DD-PBE0 on HSE06 geometries run on monoclinic indium gallium zinc oxide (P2/m, monoclinic), Hf_In–Oᵢ pair, Ga and Zn ordered in rows, charge +2, spin 1/2, on the In site with 6 O at a mean 2.19 Å, about Cs symmetry, nucleus: In with 6 O at 2.09 to 2.27 Å, 2.98 Å from the atom with the most spin, mean of 2 alike finished: ¹¹⁵In nuclear quadrupole coupling constant = 181 MHz, atomic spin population (Voronoi partitioning) = 0.005 electrons
ωB97M-V//r2SCAN+rVV10 run on biaxially strained H-covered Si(001)-(2×1), ε = −3.0%, reaction H* + H* → H2(g) (recombinative desorption) at neighbouring atoms of two dimers in one row (Si-H and Si-H), 2.22 nm² cell (remark: r2SCAN+rVV10 missed its lab check on barriers) finished: activation barrier = 2.81 eV, activation energy of the reverse reaction starting from the adsorbed products = 0.10 eV, overall energy barrier including desorption (largest rise from any state to a later one) = 2.81 eV
rev-vdW-DF2 run on CO₂(ads) on Si-terminated t-MoSi₂(112) (O precoverage = 7.3 nm⁻²), 1.24 nm² cell (remark: the surface itself rearranges; the layer rearranges into a lower form than its reference; the layer has a lower arrangement that the search missed; may include a further rebuilding of the surface) finished: q_Bader(ads) = -1.76 e, ΔΦ_ads = 0.24 eV, wavenumber of the stiffest harmonic adsorbate mode = 1306 cm^-1
r2SCAN meta-GGA run on am-In₂O₃, In atom (bonded to 6 O at 2.13 to 2.29 Å), defect-free, quenched sample 1 (remark: such values missed their lab check, which had only other elements; a learned potential made the glass) finished: C_Q(¹¹⁵In) = 155 MHz, electric field gradient asymmetry parameter = 0.40